{"formula": "Pbcn Hf0.5Zr0.5O2 (011) slab in vacuum (7 cation layers)", "case": "Miller indices referred to a 4.9 × 5.7 × 5.2 Å cell, alternating Hf and Zr planes, clean surface", "xc": "r2SCAN+rVV10", "remark": "not checked against measurements", "effective coordination number in cation layer 1 (counted from the face with the higher vacuum level)": 4.5, "effective coordination number in cation layer 2 (counted from the face with the higher vacuum level)": 5.6, "effective coordination number in cation layer 3 (counted from the face with the higher vacuum level)": 5.9, "effective coordination number in cation layer 4 (counted from the face with the higher vacuum level)": 5.8, "effective coordination number in cation layer 5 (counted from the face with the higher vacuum level)": 5.9, "effective coordination number in cation layer 6 (counted from the face with the higher vacuum level)": 5.6}
{"formula": "unsupported 8-cation-layer HfO2 (001) slab cleaved from the tetragonal P42/nmc phase", "case": "each surface loses 2 O per 25 Å² cell and gains 2 F per O lost, hkl referred to a 3.6 × 3.6 × 5.2 Å cell", "xc": "r2SCAN+rVV10", "remark": "not checked against measurements; the film left that phase as it relaxed, and what it became depends on the search", "effective coordination number in cation layer 1 (counted from the surface, mean of both faces)": 7.7, "effective coordination number in cation layer 2 (counted from the surface, mean of both faces)": 6.75, "effective coordination number in cation layer 3 (counted from the surface, mean of both faces)": 7.3, "effective coordination number in cation layer 4 (counted from the surface, mean of both faces)": 7.1}
{"formula": "free-standing ZrO2 slab (parent phase: monoclinic P21/c, orientation: (010), cation layers: 6)", "case": "uncapped, lattice free to relax in plane, pre-relaxation areas", "xc": "r2SCAN+rVV10", "remark": "not checked against measurements", "effective coordination number in cation layer 1 (counted from the surface, mean of both faces)": 5.2, "effective coordination number in cation layer 2 (counted from the surface, mean of both faces)": 6.4, "effective coordination number in cation layer 3 (counted from the surface, mean of both faces)": 6.6}
{"formula": "unsupported (10-10) nanosheet of 6 cation layers taken from the wurtzite polymorph of AlN (P6_3mc)", "case": "cell: 2×1, cell area: 31 Å², NH3 uptake: 2 per face per cell", "xc": "r2SCAN+rVV10", "remark": "not checked against measurements", "effective coordination number in cation layer 1 (counted from the surface, mean of both faces)": 4.0, "effective coordination number in cation layer 2 (counted from the surface, mean of both faces)": 4.0, "effective coordination number in cation layer 3 (counted from the surface, mean of both faces)": 4.0}